DFT (r2SCAN) predicts that LaPaO4 [R-3m, #166] has a mass density of 8.48 g/cm^3, a formation energy with respect to competing phases of -139 meV per atom and a cohesive energy per atom of 7.60 eV per atom.
r2SCANh predicts that MgBe7Ge8N16 [P1, #1] has a mass density of 4.91 g/cm^3 and a formation energy with respect to competing phases of 26 meV per atom.